Computed values

Q: What does r2SCAN+rVV10 give for Cs3RbTaO4 [Ima2]?
A: The crystallographic density Dx is 4.00 g/cm^3, the energy above the lowest-energy combination of other phases is 90 meV per atom, the cohesive energy of the solid is 4.66 eV/atom and the DOS at EF is 0.17 per eV per atom.

Task: estimate the r2SCAN+U result for rhombohedral Mg₂HfTiO₆ [#146].
Answer: crystallographic density Dx 5.72 g/cm^3 and energy above the lowest-energy combination of other phases 39 meV per atom

Q: What does r²SCAN give for orthorhombic KVO₃·H₂O [#33]?
A: The crystallographic density Dx is 2.60 g/cm^3, the energy above the lowest-energy combination of other phases is 13 meV per atom and the cohesive energy of the solid is 4.66 eV/atom.

Task: estimate the r²SCAN result for monoclinic CeTh₃O₈ [#12].
Answer: crystallographic density Dx 9.30 g/cm^3, energy above the lowest-energy combination of other phases 6 meV per atom and cohesive energy of the solid 7.78 eV/atom

Q: What does r²SCAN give for HfTi12 [P-6] (no spin)?
A: The crystallographic density Dx is 5.51 g/cm^3, the cohesive energy of the solid is 4.80 eV/atom and the DOS at EF is 0.74 per eV per atom.

Q: What does r²SCAN give for monoclinic Sc₃Hf₂N₄ [#12]?
A: The crystallographic density Dx is 7.89 g/cm^3, the energy above the lowest-energy combination of other phases is 74 meV per atom, the cohesive energy of the solid is 6.77 eV/atom and the DOS at EF is 0.31 per eV per atom.

Q: What does r2SCAN+rVV10 give for alpha-Be₃N₂?
A: The crystallographic density Dx is 2.75 g/cm^3 and the cohesive energy of the solid is 5.51 eV/atom.
In the lab, it shows a density of 2.71 g/cm³ (cubic).

Task: estimate the r²SCAN result for orthorhombic Pr₄Ru₃Rh₁₂Hg₉B₈ [#65].
Answer: crystallographic density Dx 11.27 g/cm^3, energy above the lowest-energy combination of other phases 28 meV per atom and DOS at EF 0.34 per eV per atom